Computed values

Within CHGNet 0.3.0 (machine-learned potential), InGa2PAs2 (P3m1) ([1-100] axis strained uniaxially by -3.6%) is found to have an energy relative to the unstrained cell of 3.558 meV/atom and a uniaxial stress, positive in tension of -1.213 GPa. Within PET-MAD-S 1.6 (machine-learned potential), zinc silicon nitride (ZnSiN2) (P3m1) (+3% biaxial strain parallel to (11-20), zero out-of-plane strain) is found to have an energy relative to the unstrained cell of 24.32 meV/atom and a mean in-plane stress, positive in tension of 11.44 GPa. Bi5Sb3Se12 (Pm) (sheared by +5.4% between the [100] and [010] axes) was studied in PBE+D3(BJ), where its energy relative to the unstrained cell equals 6.688 meV/atom and its shear stress equals 1.449 GPa. Pt2Ni2GeSi3 (P4mm) (-1% biaxial strain in the (001) plane) was studied in PET-OMat-S (machine-learned potential), where its energy relative to the unstrained cell equals 1.701 meV/atom and its mean in-plane stress, positive in tension equals -1.992 GPa. Within LDA, SnSi3O8 (Cmmm) (-0.8% uniaxial strain along [001]) is found to have an energy relative to the unstrained cell of 0.951 meV/atom and a uniaxial stress, positive in tension of -4.237 GPa. Within r²SCAN+rVV10, SnSiTe (P4/nmm) (+2.4% biaxial strain parallel to (001), zero out-of-plane strain) (remark: doubtful) is found to have an energy relative to the unstrained cell of 13.28 meV/atom. Within Stillinger-Weber (force field), CdZn4S5 (R3m) (+2% uniaxial strain along [0001]) is found to have an energy relative to the unstrained cell of 2.041 meV/atom and a uniaxial stress, positive in tension of 1.519 GPa. Within PBE+D3(BJ), Ga2TeSe (P63mc) (+1.5% biaxial strain in the (0001) plane) is found to have an energy relative to the unstrained cell of 3.145 meV/atom and a mean in-plane stress, positive in tension of 1.263 GPa. ordered Zr0.25Ti0.75Si0.75Ge0.25 (Pm) (+2.4% biaxial strain parallel to (001), zero out-of-plane strain) was studied in MACE-MPA-0 (machine-learned potential), where its energy relative to the unstrained cell equals 18.51 meV/atom and its mean in-plane stress, positive in tension equals 7.368 GPa. Ruddlesden-Popper barium orthostannate (I4/mmm) (under biaxial strain of -1.5% in the (110) plane) was studied in rigid-ion Morse (force field), where its energy relative to the unstrained cell equals 5.181 meV/atom and its mean in-plane stress, positive in tension equals -3.484 GPa. Within PET-OMAD-S (machine-learned potential), Al3P2As (Imm2) (ε = +2% along [001], all other strain components zero) is found to have an energy relative to the unstrained cell of 2.970 meV/atom and a uniaxial stress, positive in tension of 2.230 GPa. Within r2SCAN, ordered In0.6Ga0.4As (R3m) (under biaxial strain of -0.8% in the (11-20) plane) is found to have an energy relative to the unstrained cell of 1.407 meV/atom and a mean in-plane stress, positive in tension of -1.038 GPa.